Computed values

Calculations on Ge6Ir4Mn [I-42m] with SevenNet-l3i5 (machine-learned potential) (remark: not the ground state) yield a volume per atom of 17.9 Å^3/atom.
Calculations on BrCl5Cs2Ru [I4mm] with AM05 yield a density of states N(E) averaged over approximately EF ± 0.2 eV of 0.768 states/eV per atom, a DOS spin polarization near EF of -99.98 % and a maximum spin magnetic moment on a single atom of 1.411 μB.
Calculations on CdSnTe4Zn2 [I-4] ((001) biaxial strain, ε = +0.75%) with r²SCAN yield a strain energy per atom of 0.425 meV/atom and an average in-plane normal stress (+ tensile, − compressive) of 0.256 GPa.
With PET-MAD-S 1.6 (machine-learned potential), we obtain for RuTa6Zr [I4/mmm] a bulk modulus of 153 GPa.
With MACE-MPA-0 (machine-learned potential), we obtain for In4Ni3Pt2 [P3m1] a volume per atom of 18.3 Å^3/atom.
With v2-sregTM, we obtain for Co2MnRu3 [Amm2] (remark: doubtful: a missing or small moment may come from starting with too little spin, or none) a density of states N(E) averaged over approximately EF ± 0.2 eV of 1.101 states/eV per atom.
With r²SCAN, we obtain for Hf3NbC2Si2 [P3m1] (+4.5% uniaxial strain along [1-100], other dimensions held) an avg. NN distance rNN of 2.393 Å, a minimum first-shell distance around Si of 2.718 Å and a maximum distance from Si to its first-shell neighbors of 2.830 Å.
With PBEsol, we obtain for MgPb4SSe4 [I4/m] a volume per atom of 26.3 Å^3/atom.
With vdW-DF-cx, we obtain for BaMgO6Sn2 [R3] a conduction-band effective mass of 0.29 mₑ.
With PET-OMAD-S (machine-learned potential), we obtain for GeN8Si5 [I-4] a volume per atom of 9.9 Å^3/atom.
With PBEsol, we obtain for Cd3Hg2ZnTe6 [Cm] (+3% biaxial strain in the (001) plane) (remark: doubtful: the gap is so narrow that the bands may be crossed or inverted) a calculated energy gap of 0.05 eV.
With GW (G0W0@HSE06), we obtain for rhombohedral AlBiO3 ((10-10) biaxial strain, ε = +1%) a calculated Eg (direct) of 4.400 eV.